the study of a defect (r2SCAN+rVV10, against HSE06's band edges) predicts that a Pd dopant on a Cu site in Cu3Ga3Te4Se2 (C2) has a defect formation energy at mid-gap under the most favorable growth conditions of 1.07 eV.

the study of a defect (r2SCAN, against HSE06's band edges) predicts that a Cr dopant on a Si site in 2H-SiC has a defect formation energy at mid-gap under the most favorable growth conditions of 1.70 eV.

the study of a defect (r2SCAN, against HSE06's band edges) predicts that a Co dopant on a Si site in Ca3Si2P4 (P21/c) has a defect formation energy at mid-gap under the most favorable growth conditions of 1.37 eV.

the study of a defect (r2SCAN, against HSE06's band edges) predicts that a W dopant on a vanadium site in Bi4V2O11 (P21/c) has a defect formation energy at mid-gap under the most favorable growth conditions of -0.01 eV.

the study of a defect (r2SCAN, against HSE06's band edges) predicts that interstitial F in ZnTa2O6 (Pbcn) has a defect formation energy at mid-gap under the most favorable growth conditions of 2.46 eV and a mid-gap formation enthalpy ΔHf of the F interstitial (Δμ_F = 0 relative to the element) of -0.32 eV.

the study of a defect (r2SCAN, against HSE06's band edges) gives K vacancy in KV3O8 (P21/m) a defect formation energy at mid-gap under the most favorable growth conditions of 1.51 eV.

the study of a defect (r2SCAN+rVV10, against HSE06's band edges) predicts that a Zr dopant on a Sn site in MgBeSn2As4 (I-4) has a defect formation energy at mid-gap under the most favorable growth conditions of 1.72 eV and a formation energy of the defect on its preferred site (Fermi level at midgap, most favourable chemical potentials) of 1.72 eV.

the study of a defect (r2SCAN, against HSE06's band edges) gives a Pd dopant on an Ag site in Ag3SbS4 (Pmn21) a defect formation energy at mid-gap under the most favorable growth conditions of 1.40 eV.

the study of a defect (r2SCAN, against HSE06's band edges) gives a vanadium dopant on an Al site in Na3Ca3AlP4 (P63mc) a defect formation energy at mid-gap under the most favorable growth conditions of 0.29 eV.

the study of a defect (r2SCAN, against HSE06's band edges) predicts that interstitial F in CaSi2B2O8 (Pnma) has a defect formation energy at mid-gap under the most favorable growth conditions of 0.66 eV and an interstitial formation energy at mid-gap (elemental reference) of -2.33 eV.

the study of a defect (r2SCAN, against HSE06's band edges) predicts that a Ga interstitial defect in In4GeSe4 (Pa-3) has a defect formation energy at mid-gap under the most favorable growth conditions of 0.91 eV and an interstitial formation energy at mid-gap (elemental reference) of 0.88 eV.

the study of a defect (r2SCAN, against HSE06's band edges) predicts that Ir on Sn's site in ZnSn2O5 (Cmcm) has a defect formation energy at mid-gap under the most favorable growth conditions of 0.82 eV and a formation energy of the defect on its preferred site (Fermi level at midgap, most favourable chemical potentials) of 0.82 eV.

the study of a defect (r2SCAN, against HSE06's band edges) gives interstitial Li in chalcopyrite CdGeAs2 (I-42d) a defect formation energy at mid-gap under the most favorable growth conditions of 0.41 eV and an interstitial formation energy at mid-gap (elemental reference) of -0.88 eV.

the study of a defect (r2SCAN, against HSE06's band edges) predicts that a N interstitial defect in Sr2Ga2O5 (Pbca) has a defect formation energy at mid-gap under the most favorable growth conditions of 4.74 eV and an interstitial formation energy at mid-gap (elemental reference) of 3.71 eV.

the study of a defect (r2SCAN, against HSE06's band edges) predicts that a H interstitial defect in orthorhombic AgInS2 has a defect formation energy at mid-gap under the most favorable growth conditions of 0.97 eV.

the study of a defect (r2SCAN, against HSE06's band edges, with one trapped carrier's self-interaction removed) predicts that a Ti dopant on a Sn site in rutile SnO2 (P42/mnm) has a defect formation energy at mid-gap under the most favorable growth conditions of 0.36 eV.

the study of a defect (r2SCAN, against HSE06's band edges) gives a Mg interstitial defect in alpha-quartz SiO2 (P3221) a defect formation energy at mid-gap under the most favorable growth conditions of 1.51 eV and an interstitial formation energy at mid-gap (elemental reference) of -0.24 eV.

the study of a defect (r2SCAN+rVV10, against HSE06's band edges) predicts that Mg on Sc's site in Sc2GeSe4 (Fd-3m) has a defect formation energy at mid-gap under the most favorable growth conditions of -0.26 eV.

the study of a defect (r2SCAN, against HSE06's band edges, with one trapped carrier's self-interaction removed) predicts that a Cd dopant on an In site in In4GeS4 (Pa-3) has a defect formation energy at mid-gap under the most favorable growth conditions of 1.14 eV.

the study of a defect (r2SCAN, against HSE06's band edges) gives a Zn interstitial defect in wurtzite CdTe a defect formation energy at mid-gap under the most favorable growth conditions of 1.19 eV and an interstitial formation energy at mid-gap (elemental reference) of 1.19 eV.

the study of a defect (r2SCAN+rVV10, against HSE06's band edges) gives a H interstitial defect in HgGaSbTe (R3m) a defect formation energy at mid-gap under the most favorable growth conditions of 1.56 eV.

the study of a defect (r2SCAN, against HSE06's band edges) predicts that a Cr dopant on a Ge site in Ag2CdGeS4 (Pna21) has a defect formation energy at mid-gap under the most favorable growth conditions of 0.98 eV.

the study of a defect (r2SCAN, against HSE06's band edges) predicts that a Bi dopant on a Si site in Zn2SiO4 phase IV has a defect formation energy at mid-gap under the most favorable growth conditions of 2.93 eV.

the study of a defect (r2SCAN+rVV10, against HSE06's band edges) predicts that interstitial Cu in BaGa2Sb2 (Pnma) has a defect formation energy at mid-gap under the most favorable growth conditions of 0.97 eV and an interstitial formation energy at mid-gap (elemental reference) of 0.92 eV.